At the r²SCAN+DMFT at 600 K with a fixed double counting, paramagnetic, from the conductivity under 0.5 eV level, Fe3GaGe2 [P6/mmm] shows an effective plasma frequency ωp from the DMFT optical spectral weight below 0.5 eV of 4.01 eV.
According to r²SCAN+DMFT at 600 K with a fixed double counting, paramagnetic, from the conductivity under 0.5 eV, Co4GaGe3 [R3] has an effective plasma frequency ωp from the DMFT optical spectral weight below 0.5 eV of 2.65 eV.
At the r²SCAN+DMFT at 600 K with no U on the anions, paramagnetic, from the conductivity under 0.5 eV level, spinel LiTi2O4 [Fd-3m] shows an effective plasma frequency ωp from the DMFT optical spectral weight below 0.5 eV of 2.20 eV.
According to r²SCAN+DMFT at 600 K with a fixed double counting, paramagnetic, from the conductivity under 0.5 eV, Zr3Fe8Sn [R3m] has an effective plasma frequency ωp from the DMFT optical spectral weight below 0.5 eV of 4.23 eV.
At the r²SCAN+DMFT at 600 K with no U on the anions, paramagnetic, from the conductivity under 0.5 eV level, NaTi2O4 [Pnma] shows an effective plasma frequency ωp from the DMFT optical spectral weight below 0.5 eV of 1.86 eV.
According to r²SCAN+DMFT at 600 K with a fixed double counting, paramagnetic, from the conductivity under 0.5 eV, Dy2Fe14Al3 [R3m] (double counting: fixed, bands: r2scan, kelvin: 600, wavelength: 5000) has an effective plasma frequency ωp from the DMFT optical spectral weight below 0.5 eV of 4.07 eV.
At the r²SCAN+DMFT at 600 K with no U on the anions, paramagnetic, from the conductivity under 0.5 eV level, Ti4O5 [P4/n] (double counting: following, bands: r2scan, kelvin: 600, wavelength: 5000) shows an effective plasma frequency ωp from the DMFT optical spectral weight below 0.5 eV of 3.60 eV.
According to r²SCAN+DMFT at 600 K with no U on the anions, paramagnetic, from the conductivity under 0.5 eV, PbIr2O6 [P-31m] has an effective plasma frequency ωp from the DMFT optical spectral weight below 0.5 eV of 3.02 eV.
At the r²SCAN+DMFT at 600 K with a fixed double counting, paramagnetic, from the conductivity under 0.5 eV level, Hf3Fe8Ga [P3m1] (double counting: fixed, bands: r2scan, kelvin: 600, wavelength: 5000) shows an effective plasma frequency ωp from the DMFT optical spectral weight below 0.5 eV of 4.19 eV.
At the r²SCAN+DMFT at 600 K with no U on the anions, paramagnetic, from the conductivity under 0.5 eV level, Sc2Ti2N3 [C2/m] shows an effective plasma frequency ωp from the DMFT optical spectral weight below 0.5 eV of 3.38 eV.
At the r²SCAN+DMFT at 600 K with no U on the anions, paramagnetic, from the conductivity under 0.5 eV level, Ti3N [R-3c] shows an effective plasma frequency ωp from the DMFT optical spectral weight below 0.5 eV of 3.18 eV.
According to r²SCAN+DMFT at 600 K with a fixed double counting, paramagnetic, from the conductivity under 0.5 eV, Fe3Ga4 [C2/m] has an effective plasma frequency ωp from the DMFT optical spectral weight below 0.5 eV of 3.33 eV.
According to r²SCAN+DMFT at 600 K with a fixed double counting, paramagnetic, from the conductivity under 0.5 eV, Zr3Mn2Ga6 [Pmmn] has an effective plasma frequency ωp from the DMFT optical spectral weight below 0.5 eV of 3.42 eV.
At the r²SCAN+DMFT at 600 K with no U on the anions, paramagnetic, from the conductivity under 0.5 eV level, Ba3Ru2TaO9 [P63/mmc] shows an effective plasma frequency ωp from the DMFT optical spectral weight below 0.5 eV of 1.53 eV.
According to r²SCAN+DMFT at 600 K with no U on the anions, paramagnetic, from the conductivity under 0.5 eV, Bi2NiO6 [P42/mnm] (remark: as a metal, which may be false) has an effective plasma frequency ωp from the DMFT optical spectral weight below 0.5 eV of 1.54 eV.
At the r²SCAN+DMFT at 600 K with no U on the anions and a fixed double counting, paramagnetic, from the conductivity under 0.5 eV level, Zr6MnTe2 [P-62m] shows an effective plasma frequency ωp from the DMFT optical spectral weight below 0.5 eV of 3.90 eV.